When a sheet of OSSn$_{2}$ (-2% biaxial strain in its plane) is calculated with DFT (PBEsol) (remark: doubtful), the valence band maximum below the vacuum level is 4.99 eV.